Simulation summary

α-Al2O3 (R-3c), Zn on Al's site next to Zr on Al's site, charge +1, spin 1/2, about C1 symmetry, nucleus: Al with 6 O at 1.85 to 2.02 Å, 2.02 Å from the atom with the most spin / HSE (remark: the isotropic part lacks core polarization) / principal ²⁷Al hyperfine value (smallest in size): -7.47 MHz / principal ²⁷Al hyperfine value (middle in size): -9.68 MHz / principal ²⁷Al hyperfine value (largest in size): -10.0 MHz